Calculated properties

Within r²SCAN, the Li2PdAl(001) surface (P42/mmc, no. 131) is found to have a surface energy of 1.07 J/m2. Within r²SCAN+rVV10, Ba5B18 (P4/mmm, no. 123) is found to have a volume of 14.7 Å³/atom. the Zr3TeO8(100) surface (P21/c, no. 14) was studied in r²SCAN, where its surface energy equals 0.09 J/m2. Within HSEsol, Ag15Mg8GaSi8Se32 (P-4, no. 81) is found to have a calculated band gap with spin-orbit coupling of 0.96 eV, a density of 4.87 g/cm³ and an energy above competing phases of 63 meV/atom. BeZnSn2As4 (I-4) was studied in r²SCAN, where its density equals 5.35 g/cm³, its energy above competing phases equals 5 meV/atom and its cohesive energy equals 3.16 eV/atom. Within r²SCAN+rVV10, ScO(NO3) (I4/m, no. 87) is found to have a formation energy of -1.74 eV/atom. Fe9O10 (P-1, no. 2) was studied in r²SCAN+U, where its formation energy equals -1.48 eV/atom. Mg2C3 (Pnnm) was studied in r²SCAN+rVV10, where its shear modulus equals 49 GPa and its Young's modulus equals 126 GPa. ZnGa2Ge2Te2S (P-3m1, no. 164) was studied in r²SCAN+rVV10, where its net magnetic moment equals 0.00 μB/atom. The (11-20) surface plane of InOCl (indium oxychloride) (R3m, no. 160) was studied in r²SCAN+rVV10, where its surface energy equals 0.86 J/m2. LiGe10MoTe8Se4 (P3m1, no. 156) was studied in r²SCAN+rVV10, where its density equals 5.91 g/cm³, its energy above competing phases equals 101 meV/atom and its cohesive energy equals 3.46 eV/atom. Ti3TaC4 (Pm-3m, no. 221) was studied in r²SCAN, with faces that a learned potential relaxed and DFT didn't, where its formation energy of a 5 nm particle, from slabs that a learned potential relaxed and DFT didn't equals -0.758 eV per atom. Within the study of a defect (r²SCAN, against HSE06's band edges), hydrogen in an interstitial position in Ge3SiO8 (Cmmm, no. 65) is found to have a defect's formation energy in mid-gap, under the growth that favours it of 0.88 eV. NiHfS2 (P3m1, no. 156) was studied in r²SCAN, where its volume equals 16.7 Å³/atom. MgZr3N4 (P63/mmc, no. 194) was studied in r²SCAN, where its density equals 6.25 g/cm³, its energy above competing phases equals 25 meV/atom, its cohesive energy equals 6.53 eV/atom and its states at Fermi level equals 0.10 per eV per atom. Within RPBE, the Heusler Co2FeGa(110) surface (slab: large) is found to have an adsorption energy of C by RPBE of 1.57 eV, an adsorption energy of O by RPBE of -0.24 eV and an adsorption energy of C less that of O by RPBE of 1.81 eV.